Formula	System	Theory	Remark	Thickness below which it is more stable than the wurtzite (P63mc) phase (at that phase's density) [nm]
free film of body-centred tetragonal (P42/mnm) ZnO	with water at a chemical potential of -1.5 eV from a free molecule's energy at 0 K, from bulk and surface energies alone	r2SCAN+rVV10	this method missed its lab check; rough under about 2 nm	1.4